First-principles data

| compound | case | theory | remark | log10 of the net turnover frequency in s⁻¹ at 150 °C, neglecting competing reactions | log10 of the net turnover frequency in s⁻¹ at 250 °C, neglecting competing reactions | log10 of the net turnover frequency in s⁻¹ at 350 °C, neglecting competing reactions |
|---|---|---|---|---|---|---|
| a-SiO2 with an OH site density of 4.1 sites/nm² | reaction O-H* + Ru(tmm)(CO)3 → O-Ru(CO)3(tmm·H)* (Ru(tmm)(CO)3 = tricarbonyl(trimethylenemethane)ruthenium) at a full inhibitor layer of butanoic acid (bound by nPrCOOH + OH* → C4H7O2* + H2O; 3.4 per nm²), 1.45 nm² cell, gas at 10 Pa | transition-state theory on ωB97M-V//r2SCAN+rVV10 | not checked against measurements; an unconfirmed saddle; one patch of a glass that a learned potential made; the product can fall back, so it assumes a further step that takes 1 s; the slab has a lower form; with estimated vibrations | -21.7 | -20.3 | -19.3 |